First-principles data

compound & space group & case & functional & workfunction [eV] \\
\hline
(311)-oriented Li₂CuZn surface & Fm-3m, No. 225 & - & r2SCAN meta-GGA & 3.2 \\
(100)-oriented Rh₂PdGa₄ surface & P4/mmm, No. 123 & different surface termination & r2SCAN+rVV10 & 4.8 \\
(102)-oriented Y₂Pd₅Si₂ surface & P4/mmm, No. 123 & - & r2SCAN meta-GGA & 4.1 \\
(010)-oriented OsZnSi surface & Fdd2, No. 43 & - & r2SCAN meta-GGA & 4.7 \\
(101)-oriented Ba₁₂V₄O₁₉ surface & C2/m, No. 12 & - & r2SCAN meta-GGA & 2.3 \\
(011)-oriented AcIr₂Si₂ surface & P2₁/c, No. 14 & - & r2SCAN meta-GGA & 2.9 \\
(011)-oriented Nb₆O surface & Fddd, No. 70 & - & r2SCAN meta-GGA & 3.5 \\
(101)-oriented AcCu₃ surface & Pnma, No. 62 & - & r2SCAN+rVV10 & 2.4 \\
MoB & Pnma & (102) surface & r2SCAN meta-GGA & 4.5 \\
(110)-oriented Mn₃SnSb surface & C2/m, No. 12 & - & r2SCAN meta-GGA & 4.3 \\
(20-1)-oriented Nb₂VS₄ surface & P2₁/m, No. 11 & - & r2SCAN meta-GGA & 4.8 \\
(211)-oriented Y₄Hf₅N₁₀ surface & P2/m, No. 10 & - & r2SCAN meta-GGA & 2.0 \\